First-principles data

| formula | space group | method | remark | bulk elastic modulus [GPa] |
|---|---|---|---|---|
| VSi4C5 | P3m1, No. 156 | DFT-PBEsol | - | 215 |
| GaAlTe3 | R3c, No. 161 | PET-OMAD-S (machine-learned potential) | - | 56 |
| CsKPbF6 | P3m1, No. 156 | vdW-DF-C09 | doubtful: the cell is unstable against strain in DFT | 33 |
| NbRu5Si4 | P4/mmm | DFT-PBEsol | - | 271 |
| Zn2AlNO2 | Cmc21, No. 36 | SevenNet-l3i5 (machine-learned potential) | - | 141 |
| La3Al2 | Immm, No. 71 | PET-OMat-S (machine-learned potential) | - | 40 |
| La3Bi2Se | Immm, No. 71 | PET-OMAD-S (machine-learned potential) | - | 51 |
| Zr2TaAuN | P4/mmm | DFT-PBEsol | - | 195 |
| LiAgIn2SeS3 | P1, No. 1 | MACE-MPA-0+D3(BJ) (machine-learned potential) | - | 46 |
| BeOsPb | I4mm, No. 107 | N12 | - | 141 |
| Hg2Mn3S2Te3 | R3m, No. 160 | PET-OMat-S (machine-learned potential) | not the ground state | 39 |
| AgPbSeI | R3m | DFT-PBEsol | - | 47 |
| Ba3Sn2S7 | I4/mmm, No. 139 | PET-OMat-S (machine-learned potential) | - | 47 |
| TiNbMoAl | P4mm, No. 99 | DFT-PBEsol | - | 163 |
| VMo3Ga2C2 | P3m1, No. 156 | DFT-PBEsol | - | 198 |
| Zr3In | Pm-3n, No. 223 | DFT-PBEsol | - | 106 |
| ZnHgS2 | I-42d | PET-MAD-S 1.6 (machine-learned potential) | - | 64 |
| Sr2SnSiGe | Pm | DFT-HSE06 | - | 38 |
| Ba4Se2STe | Pmmm, No. 47 | MACE-MPA-0 (machine-learned potential) | - | 38 |
| KLaTe2 | R3m, No. 160 | PET-MAD-S 1.6 (machine-learned potential) | - | 25 |
| Ta3NbRe2 | P4/mmm, No. 123 | SevenNet-0 (machine-learned potential) | - | 234 |
| Pb2GeSiO8 | C2/m, No. 12 | DFT-PBEsol | - | 176 |
| Mg2AsPS6 | R3, No. 146 | r2SCAN+D3(BJ) | - | 31 |
| Zr3MnO | Pm-3m, No. 221 | PBEsol+U | doubtful | 134 |